Q: What does PBEsol on HSE06 geometries give for aluminum-site technetium in alpha-Al2O3 (R-3c, #167) (charge +3, spin 1/2, about C1 symmetry, nucleus: Tc with 6 O at 1.76 to 1.97 Å, part of the defect and with the most spin) (remark: transition-metal guests' couplings missed their lab check; the orbital term is left out, and may be large)?
A: The ⁹⁹Tc Fermi contact coupling is -228 MHz and the technetium-99 anisotropic hyperfine coupling b (A∥ = a + 2b) is -125 MHz.